DFT results

WMo$_2$Rh$_6$Zn in #38 by r2SCAN → volume per atom 14.2 A^3/atom
Fe$_5$O$_6$F$_2$ in #5 by r²SCAN+U → magnetic moment per atom 0.31 μ_B/atom